Calculated properties

* tetragonal CuMnAs (001)/hcp Tl (10-10): r2SCAN+rVV10 work of separation 1.84 J/m², shortest distance across 2.72 Å, contact potential 1.01 eV